First-principles data

r2SCAN+U predicts that Mn2(SO4)(OH)2 (C2/c) has an electron effective mass along [10−1] of 0.51 mₑ and an electron effective mass perpendicular to that direction of 0.49 mₑ. r2SCAN predicts that HfMnZn17 (R3m) has a N(EF) including spin-orbit coupling of 0.22 per eV per atom and a cohesive energy with SOC of 1.86 eV per atom. r2SCAN predicts that Co3FeP4 (Pm) has an electric field gradient (EFG) Vzz at iron nuclei of 2.19 ×10²¹ V/m² and a ηQ(Fe) of 0.48. r2SCAN gives Au3Ta (P4/mmm) a nearest-neighbour bond length d(Ta–Au) of 2.86 angstrom and a shortest Au–Au distance of 2.93 angstrom. r2SCAN predicts that CoS3TlV (P21/m) has a mean atomic volume of 20.6 A^3/atom. r2SCAN+rVV10 shifted to the HSE06 gap gives AgS2 (C2/m) a b-axis refractive index at 589 nm of 1.43, a refractive index along c* at a wavelength of 589 nm of 2.90 and an index of refraction along a at a wavelength of 589 nm of 3.95. r2SCAN+U+rVV10 predicts that K2MnAuBr6 (I4/m) has a nearest-neighbour bond length d(Au–Br) of 2.58 angstrom, a nearest-neighbour bond length d(Mn–Br) of 2.58 angstrom and a nearest-neighbour bond length d(K–Br) of 3.43 angstrom. r2SCAN predicts that PdSnSe2 (Pmn21) (remark: metallic, and in good metals electrons carry most of the heat) has a Pugh's ratio B/G of 2.51, a longitudinal elastic wave velocity (vl) of 4.04 km/s, a transverse sound velocity of 2.06 km/s, an average speed of sound of 2.31 km/s, a Debye temperature TD of 245 K and a κ_min of 0.58 W/(m·K). r2SCAN shifted to the HSE06 gap predicts that Mg2SiO4 (I-42d) has a long-wavelength index of refraction of 1.61, an electronic contribution to the dielectric constant of 2.59, a refractive index at 589 nm of 1.62, a long-wavelength refractive-index anisotropy of 0.005, a Δn at 589 nm of 0.005 and a νd of 71. As measured, Mg2SiO4 (forsterite) has a refractive index of 1.67 (at 589 nm, single value for birefringent crystal). As measured, Mg2SiO4 (forsterite, Pnma) has a size of the birefringence of 0.035 (at 589 nm). r2SCAN predicts that CoHfRuSc (P4mm) has a N(EF) including spin-orbit coupling of 0.29 per eV per atom and a cohesive energy with SOC of 5.77 eV per atom. r2SCAN gives KCdZnF6 (P312) a 3p orbital population per K atom (occupied states) of 6.0, an occupied K 3p band center relative to the Fermi level of -9.61 eV, a 4d orbital population per Cd atom (occupied states) of 9.9, an occupied Cd 4d band center relative to the Fermi level of -5.21 eV, a 3d orbital population per Zn atom (occupied states) of 9.7 and an occupied Zn 3d band center relative to the Fermi level of -4.31 eV. r2SCAN predicts that LiHfAu (P4/nmm) has a hafnium 5d density of states at the Fermi energy per eV per hafnium atom of 0.79 and a gold 5d density of states at the Fermi energy per eV per gold atom of 0.056.